* hydroxylated α-Al2O3(0001), with 15.3 bridging OH per nm², reaction O-H* + Ti(OiPr)4 → O-Ti(OiPr)3* + iPrOH (first ligand exchange), 1.37 nm² cell: rev-vdW-DF2//r2SCAN+rVV10 (remark: r2SCAN+rVV10 missed its lab check on barriers) activation barrier (from the adsorbed state) 0.93 eV, transition-state energy (relative to the separated reactants) -0.48 eV, reverse barrier (from the adsorbed products) 1.06 eV, overall barrier (largest rise from any state to a later one, desorption included) 0.93 eV
* gas-phase dissociation HfCp(NMe2) → HfCp + NMe2: B2GP-PLYP-D3(BJ)//ωB97X-D3(BJ) (remark: not checked against measurements; spin-contaminated) bond dissociation energy at 0 K 3.97 eV
* gas-phase protonolysis TS for In(CH3)3 + HI → In(CH3)2I + CH4, along the singlet reaction coordinate: ωB97X-D3(BJ) In-C distance (breaking bond) 2.27 Å, In-C Mayer bond order (breaking bond) 0.76, H-I distance (breaking bond) 1.75 Å, H-I Mayer bond order (breaking bond) 0.68, In-I distance (forming bond) 3.06 Å, In-I Mayer bond order (forming bond) 0.33
* OH-terminated amorphous SiO2 (4.1 OH nm⁻²), H2 adsorbed on a full inhibitor layer of 2,2,6,6-tetramethyl-3,5-heptanedione (enol) (bound by Hthd + OH* → C11H19O2* + H2O; 1.4 per nm²), 1.45 nm² surface unit cell: HSE06-D3(BJ)//r2SCAN+rVV10 (remark: r2SCAN+rVV10 missed its lab check on layers' densities and losses; one patch of a glass that a learned potential made; the reference surface relaxed to a lower form; the slab has a lower form) molecular adsorption energy (negative if bound) -0.06 eV
* InGaZnO4 (amorphous, quench rate = 3 K/ps), no defects, quench #4: HSE06 ΔSCF on r2SCAN geometries (remark: such values missed their lab check; a learned potential made the glass) change in the mean binding-energy difference O 1s less In 3d (relative to crystalline In2O3) 0.18 eV, change in the mean binding-energy difference O 1s less Ga 2p (relative to crystalline β-Ga2O3) -0.20 eV, change in the mean binding-energy difference O 1s less Zn 2p (relative to crystalline ZnO) -0.34 eV
* gas-phase dissociative ionization e⁻ + BCl(OEt) → BCl⁺ + OEt + 2 e⁻: PBE0-D3(BJ)//ωB97X-D3(BJ) (remark: not checked against measurements; a structure keeps a stray imaginary mode) thermochemical threshold energy at 0 K 13.97 eV
* reaction Al(CH3CH(CH2)CH3)3Cl* + Ti(CH3)Cl2* → Al(CH3CH(CH2)CH3)2Cl* + Ti(CH3CH(CH2)CH3)(CH3)Cl2* on Al-terminated γ-TiAl(110): rev-vdW-DF2 (remark: this method missed its lab check) activation barrier from the separately adsorbed reactants 0.86 eV
* the reaction PH3* → PH2* + H* on Ru(0001): r2SCAN+rVV10//rev-vdW-DF2 (remark: the same calculation in rev-vdW-DF2 missed its lab check; the saddle is mainly another motion than the bond's breaking) activation barrier from the adsorbed reactant 0.04 eV, energy of the transition state relative to the gas-phase reactant -1.81 eV
* monoclinic gallium(III) oxide, copper-on-gallium substitution, charge +1, spin 3/2, on the Ga site with 6 O at a mean 2.00 Å, about Cs symmetry, nucleus: O with 3 Ga at 1.86 to 2.08 Å and 1 Cu at 2.03 Å, 2.03 Å from the atom with the most spin, mean of 2 alike: HSE06 isotropic ¹⁷O hyperfine coupling a -15.8 MHz, axial ¹⁷O hyperfine coupling b (A∥ = a + 2b) -7.77 MHz, quadrupole coupling eQVzz/h of ¹⁷O -2.68 MHz, field-gradient asymmetry η 0.49, net spin on the atom (in its Voronoi cell) 0.126 electrons, net s spin on the atom (in its PAW sphere) 0.006 electrons
* clean W(110), ordered monolayer of the carboxylic acid C19H38O2 (R-COOH → RCOO* + ½ H2, R = octadecyl), coverage 3.54 molecules nm⁻², 1 per surface cell: r2SCAN+rVV10 on rev-vdW-DF2 geometries (remark: not checked against measurements) work function of the uncoated surface 5.02 eV
* antipolar o-Hf0.5Zr0.5O2 (Pbca) with 18.8% Dy cation substitution compensated by 4.69% vacancies on the O sublattice, fully relaxed Hf13Zr13Dy6O61 supercell, one special quasi-random structure: r2SCAN (remark: not checked against measurements; the polar phase is strongly distorted; a more distorted form of the stress-free polar phase is lower; the antipolar phase is strongly distorted; a more distorted form of the stress-free antipolar phase is lower) energy relative to the polar Pca21 phase -19.9 meV per formula unit
* a-Si3N4 with 4.3 NH2/nm² and 4.3 NH/nm², reaction [CHO2]* + Mo(CO)6 → [CHO2]Mo(CO)5* + CO at a full inhibitor layer of HCOOH (bound by HCOOH + NH2* → CHO2* + NH3; 4.3 per nm²), 1.16 nm² surface unit cell: ωB97M-V//r2SCAN+rVV10 (remark: not checked against measurements; an unconfirmed saddle; its edge-sharing tetrahedra may be unusually reactive; one patch of a glass that a learned potential made; the slab has a lower form) transition-state energy (relative to the separated reactants) 0.75 eV, activation barrier (from the adsorbed state) 1.37 eV